First-principles data

CV2 in P-3m1, +1% uniaxial strain along [0001] by PBEsol → near-Fermi-level density of states (DOS, window half-width ≈ 0.2 eV) 0.513 states/eV per atom, average Fermi velocity 2.090 10⁵ m/s, E(ε) − E(0) 1.344 meV/atom, σ_uniaxial (tensile > 0) 4.240 GPa
Ca4Au4AsP3 in Imm2 by r2SCAN → length of lattice vector a 4.299 Å, b 15.88 Å, unit cell dimension c 7.451 Å, density ρ 7.286 g/cc, mean nearest-neighbour (NN) spacing 2.689 Å
MgAg2SnS4 in P-42m by r2SCAN+D3(BJ)-ATM → cell volume per atom 23.5 Å³/atom
Mn2CoGa in P4mm by PBEsol (remark: doubtful; without LO-TO splitting) → highest phonon wavenumber at q = 0 (without LO–TO splitting) 277 cm-1
ScSbGa2O6 in Pcc2 by PBEsol (remark: doubtful) → harmonic mean of the directional hole effective masses 1.607 m0
AlBAs2 in R3m, -2% uniaxial strain along [1-100] by PBEsol → cell volume per atom 17.9 Å³/atom
Lu2TeS in R3m by HSE06 → elastic stiffness constant C33 149.4 GPa, elastic stiffness constant C44 68.86 GPa, ν_H 0.243, polycrystalline longitudinal elastic wave velocity v_l 4.117 km/s, polycrystalline transverse sound velocity 2.400 km/s, θ_D^el 278.1 K
w-AlN, -1.6% biaxial strain in the (11-20) plane by HSE06 → theoretical VBM–CBM gap 5.76 eV [experimental value: unstrained AlN (wurtzite, P63mc): band gap = 6.2 eV (298 K)]
Cd2Hg2ZnSe5 in R3m by Stillinger-Weber (force field) (remark: without LO-TO splitting) → highest phonon wavenumber at q = 0 (without LO–TO splitting) 309 cm-1
In3Al2N3Sb2 in R3m by HISS → theoretical VBM–CBM gap 0.00 eV
Sc3GaAlN5 in I4mm by PBEsol → cell volume per atom 10.4 Å³/atom
Ca2AuGa3 in Cm, -2.4% uniaxial strain along [001], other dimensions held by HSE06 → near-Fermi-level density of states (DOS, window half-width ≈ 0.2 eV) 0.291 states/eV per atom, E(ε) − E(0) 3.741 meV/atom, σ_uniaxial (tensile > 0) -2.474 GPa
hexagonal Gd2O3 in P-3m1 by HISS (remark: doubtful: the k-points may have missed a band edge, or a crossing of bands) → theoretical VBM–CBM gap 6.27 eV [experimental value: Gd2O3 (bixbyite, Ia-3): band gap = 5.3 eV]
In2Ga3As2Sb3 in Imm2 by PBEsol → formation energy -0.13 eV/atom
Zr2Ir3Cd2 in R-3m, +2.4% uniaxial strain along [1-100] by HSE06 → near-Fermi-level density of states (DOS, window half-width ≈ 0.2 eV) 0.407 states/eV per atom, E(ε) − E(0) 5.396 meV/atom, σ_uniaxial (tensile > 0) 3.638 GPa
GeC in P-6m2, -3% biaxial strain in the (0001) plane by r2SCAN → cell volume per atom 11.5 Å³/atom
Cu2ZnGeS2Se2 in Fmm2 by HSE06 → formation energy -0.53 eV/atom
ZrTiF4 in Pm by rVV10 → max. Γ phonon freq. (computed cell) 488.1 cm-1, ΔE_mix vs. R3m TiF2 and R3m ZrF2 15.36 meV/atom
RbBe4As3 in P4/mmm by MACE-MPA-0+D3(BJ) (machine-learned potential) → Voigt–Reuss–Hill shear modulus 31.30 GPa, Young's modulus (Voigt–Reuss–Hill average) 76.99 GPa, elastic stiffness constant C11 124.0 GPa, elastic stiffness constant C12 12.98 GPa, elastic stiffness constant C13 27.71 GPa, elastic stiffness constant C33 59.58 GPa
Sc3Ru2Ga in P4/mmm by WC → near-Fermi-level density of states (DOS, window half-width ≈ 0.4 eV) 0.498 states/eV per atom
SnGe4Se4Te in R3m, +0.75% biaxial strain in the (0001) plane by SevenNet-l3i5 (machine-learned potential) → E(ε) − E(0) 0.547 meV/atom, mean in-plane stress σ_∥ (positive = tensile) 0.458 GPa
Al3Au4Sn in Im-3m by r2SCAN → cell volume per atom 17.9 Å³/atom
HfSn2S5Se in Cm, -4.5% uniaxial strain along [001], other dimensions held by PET-MAD-S 1.6+D3(BJ) (machine-learned potential) → E(ε) − E(0) 10.56 meV/atom, σ_uniaxial (tensile > 0) -3.488 GPa
Ti3SnO8 in C222 by r2SCAN → density ρ 4.470 g/cc, mean nearest-neighbour (NN) spacing 1.944 Å, length of lattice vector a 5.405 Å, b 9.921 Å, unit cell dimension c 5.408 Å, average distance between Ti and its 6 nearest neighbours 1.966 Å
Cs3RbI4 in Cmmm by PBEsol (remark: without LO-TO splitting) → highest phonon wavenumber at q = 0 (without LO–TO splitting) 71 cm-1
YHf2TaO8 in I-4m2 by r2SCAN → formation energy -3.27 eV/atom
Zr3TiS8 in R-3m, at 8 GPa by PET-OMAD-S+D3(BJ) (machine-learned potential) (remark: without LO-TO splitting) → highest phonon wavenumber at q = 0 (without LO–TO splitting) 384 cm-1
Ti2Co3Al in P4/mmm by r2SCAN → lowest Γ-point phonon frequency excluding acoustic modes (imaginary reported as negative) 140.1 cm-1
K6AgAuO2 in P-6m2 by SevenNet-0 (machine-learned potential) → formation energy -0.68 eV/atom
BaPd2P2 in I4/mmm by MACE-MPA-0 (machine-learned potential) → formation energy -0.77 eV/atom
Ba3CdO4 in Cmmm by PBEsol → theoretical E_g^dir 1.571 eV
TiMoAuAl in Pmmm by r2SCAN → near-Fermi-level density of states (DOS, window half-width ≈ 0.2 eV) 0.613 states/eV per atom, average Fermi velocity 3.324 10⁵ m/s, polarization-averaged intraband plasma energy 3.877 eV, ρ_0λ averaged over transport directions 14.68 10⁻¹⁶ Ω m²